First-principles data

amorphous In-Ga-Zn oxide (In:Ga:Zn = 10:1:1), O atom (neighbours Ga at 1.87 Å (which has 4 O), Ga at 1.88 Å (4 O), In at 2.07 Å (4 O)), defect-free, quenched sample 6 by HSE06 ΔSCF on r2SCAN geometries (remark: not checked against measurements; a learned potential made the glass) → O 1s core-level binding energy shift relative to the O average in the defect-free film 1.26 eV
the reaction Si2Cl6* → 2 SiCl3* on Si-terminated IrSi(011) (axes b < a < c) precovered with 3.8 PF3 per nm², 1.57 nm² cell by harmonic transition-state theory on r2SCAN+rVV10//rev-vdW-DF2 (remark: the same calculation in rev-vdW-DF2 missed its lab check on clean surfaces' barriers; only an estimate, as no saddle converged; may be too fast, as any rise to the separated fragments isn't counted) → log10 k_fwd (s⁻¹) at 200 °C -12.4, log10 k_fwd (s⁻¹) at 300 °C -8.1, log10 k_fwd (s⁻¹) at 400 °C -5.2, log10 of the reactive sticking coefficient at 300 °C, neglecting site blocking by the layer -20.2
the gas-phase ligand exchange NiCl2 + SiH2Cl2 → NiHCl + SiHCl3 by transition-state theory with Eckart tunneling on PW6B95-D3(BJ)//ωB97X-D3(BJ) (ωB97X-V for some structures) (remark: not checked against measurements) → base-10 logarithm of the limiting high-pressure rate constant k∞ in cm³ molecule⁻¹ s⁻¹ at 100 °C -18.9, base-10 logarithm of the limiting high-pressure rate constant k∞ in cm³ molecule⁻¹ s⁻¹ at 200 °C -17.8, base-10 logarithm of the limiting high-pressure rate constant k∞ in cm³ molecule⁻¹ s⁻¹ at 300 °C -17.1, base-10 logarithm of the limiting high-pressure rate constant k∞ in cm³ molecule⁻¹ s⁻¹ at 400 °C -16.5
monoclinic ZrO2, Ta on the Zr site adjacent to Mg on the Zr site (TaZr–MgZr), charge -2, spin 1/2, about C1 symmetry, nucleus: Mg with 6 O at 2.04 to 2.28 Å, part of the defect, 3.17 Å from the atom with the most spin by DD-PBE0 on HSE06 geometries → ²⁵Mg nuclear quadrupole coupling constant 3.58 MHz, integrated spin magnetization in the atom's Voronoi volume 0.001 electrons
acid dissociation [Zn(CH2N5)2(H2O)4] ⇌ [Zn(CH2N5)2(OH)(H2O)]⁻ + H⁺ + 2 H2O in water, ligand, in any protonation state: 5-aminotetrazolate by LC-ωPBE-D3(BJ)/SMD//B3LYP-D4 with no outer waters and a literature proton hydration energy (remark: the same calculation in ωB97M-V/SMD missed its lab check; the method's mean absolute error on like measurements is 4.1 log units) → pK_a at 25 °C 5.2
wurtzite AlN, Cr on the Al site (CrAl), charge 0, spin 3/2, about Cs symmetry, nucleus: Al with 4 N at 1.88 to 1.90 Å, 3.13 Å from the atom with the most spin, mean of 2 alike by r2SCAN on HSE06 geometries (remark: the isotropic part lacks core polarization) → ²⁷Al isotropic hyperfine coupling constant 9.90 MHz, axial part b of the aluminum-27 hyperfine interaction (A∥ = A_iso + 2b) 0.78 MHz
bare Pd(111), adsorbed product of the step SiH4 → SiH3* + H*, coverage 0.95 per nm² by r2SCAN on r2SCAN+rVV10 geometries (remark: the product may have lower forms) → work function (WF) of the surface with the adsorbed species 5.04 eV
corundum (Al2O3), Si on the Al site adjacent to La on the Al site (SiAl–LaAl), charge +1, atom: Si with 6 O at 1.81 to 1.84 Å, part of the defect by HSE06 ΔSCF on r2SCAN geometries (remark: such values missed their lab check; the frozen core may make Si's shifts 10 to 20% too large) → Si 2p core-level binding energy shift relative to substitutional Si on the Al site in charge state +1 -0.26 eV
oxygen-vacancy–hydrogen complex near the interface of an amorphous Al2O3 film on amorphous SiO2, 5.2 Å into the amorphous Al2O3 from interface 1 by DFT (r2SCAN) (remark: one site in one model; includes a wider rearrangement of the stack; its depth differs with its charge; not checked against measurements) → binding energy (positive if bound) relative to interstitial H 2.1 Å into the amorphous Al2O3, Fermi level at the CBM of amorphous Al2O3 -0.58 eV
one Pb atom on free-standing monolayer 1H-MoS2 with Nb in place of one Mo, where it lands by r2SCAN+rVV10 (remark: this method missed its lab check) → out-of-plane distance from the centre plane of the sheet 3.72 Å
bixbyite In2O3 [#206], Se on the O site (SeO), net spin 1 μB at charge +5 and 0 μB at charge +4 by DFT (r2SCAN) (remark: it has rearranged away from the named sites; one charge is never the lowest (negative U); an unsure charge correction; one charge would lose its carrier to a band) → ΔQ (+5/+4) 2.74 amu^½ Å, peak atomic displacement for the +5/+4 charge-state pair 0.17 Å
zinc blende Si0.5Ge0.5, Fe on the Si site (FeSi), an ordered alloy, charge -1, spin 5/2, about Td symmetry, nucleus: Fe with 4 Ge at 2.43 Å, part of the defect and with the most spin by r2SCAN on HSE06 geometries (remark: the ground state is unsure) → integrated spin magnetization in the atom's Voronoi volume 3.716 electrons
Be atom inserted into amorphous Ta50C25N25, relaxed from the largest voids, mean over sites by RPBE on r2SCAN geometries (remark: not checked against measurements; a learned potential made the glass; the glass settled further at some sites; an estimate, as the glass settled further at some sites) → heat of solution relative to bulk Be -0.16 eV
elementary step SiH3Cl* → SiH3* + Cl* on the Ni/Si-terminated NiSi(111) surface precovered by 1.9 acac nm⁻², 1.54 nm² cell, acac: acetylacetonate by RPBE//rev-vdW-DF2 (remark: getting through the layer probably has a higher barrier) → reverse activation energy relative to the separately adsorbed products 1.44 eV, TS energy vs. gas-phase reactant 0.69 eV
monoclinic HfO2 [#14], W on the Hf site adjacent to Ba on the Hf site (WHf–BaHf), charge -1, spin 1/2, about C1 symmetry, nucleus: O with 1 W at 1.92 Å and 2 Hf at 2.09 to 2.19 Å, 1.92 Å from the atom with the most spin by hybrid DFT (HSE06) → ¹⁷O principal hyperfine coupling constant (smallest in magnitude) 5.77 MHz, intermediate-magnitude principal value of the ¹⁷O hyperfine tensor 6.46 MHz, principal component of A(¹⁷O) with the largest absolute value -22.4 MHz, core correction A1c to the ¹⁷O Fermi-contact hyperfine coupling 5.29 MHz
the aqueous cleavage of the In-O bond of In(OH)2(H2O)-OGa(OH)2(H2O) (a cluster model of an oxide of In, Ga, Zn or Sn, such as IGZO or ITO) by H2O2 (keeping its O-O bond), 3 further explicit waters, etchant at 1 mol/L, a path on which the metal first binds the new group by ωB97M-V/SMD//B3LYP-D4 (remark: this method missed its lab check; includes the metal's uptake of water; the metal may hold too few waters; forms with a further bridge, which can be much lower, were left out) → electronic energy ΔE of the product complex referenced to the free reactants -94.3 kJ/mol